{"compound": "HfRhPt2", "space_group": "P4/mmm", "method": "r2SCAN", "average QTAIM atomic volume of Hf [Å^3]": 11.4, "average QTAIM atomic volume of Rh [Å^3]": 15.6, "average QTAIM atomic volume of Pt [Å^3]": 17.8}